Computed values

r²SCAN+rVV10 gives TlHoTe$_2$ [R$\bar{3}$m] (remark: 4f moments left out) a magnetic moment per atom of 0.00 μB/atom.
r²SCAN+rVV10, averaged at 300 K gives AlGeAsO$_6$ [Pmn2$_1$] a direction-averaged hole mass of 1.45 m₀.
r2SCAN gives the (0001) surface of Ti2Au2N [P-3m1] an electron work function of 4.19 eV.
r²SCAN+U+rVV10 predicts that Cu$_{12}$Al$_{13}$Ge$_3$O$_{31}$(OH) [Pm] has a magnetic moment per atom of 0.00 μB/atom.